Computed values

a Ti5Si3C(11-22) slab (space group P63/mcm, no. 193) was studied in the study of adsorption in HSE06 (starting from r2SCAN's structures), where its H adsorption energy (HSE06) equals -1.032 eV. Within r2SCAN, neutral Va(N) in scandium zirconium nitride Sc2ZrN3 (space group P-3m1, no. 164) is found to have a change in total supercell magnetisation on introducing a vacancy of 0.00 Bohr magnetons. AgInSeS (space group I212121, no. 24) was studied in the study of doping limits (r2SCAN+rVV10, against HSE06's band edges), where its n-type doping limit (E_CBM − EF) equals -0.11 eV, its p-type doping limit above the VBM equals 0.12 eV and its max(n-type doping limit below CBM, p-type doping limit above VBM) equals 0.12 eV. Within r2SCAN, neutral Va(O) in Ti3GeO8 (space group C222, no. 21) (O-rich) is found to have a ΔEf of 4.6 eV. Within r2SCAN, the rubidium praseodymium cadmium telluride RbPrCdTe3 (space group Cmcm, no. 63) is found to have an ion-clamped dielectric constant (r²SCAN) of 6.27. Cu24Ti3IrMo4Se32 (space group Cm, no. 8) was studied in r2SCAN, where its cell volume per atom equals 22 Å^3/atom. Within r2SCANh, AgIr(SO4)2 (space group C2/m, no. 12) is found to have a net magnetic moment μ of 0.0 Bohr magnetons per atom. Within HSE06, the magnesium mercury zinc selenide Mg2HgZnSe4 (space group I-42m, no. 121) is found to have a calculated band-gap energy of 2.1 eV.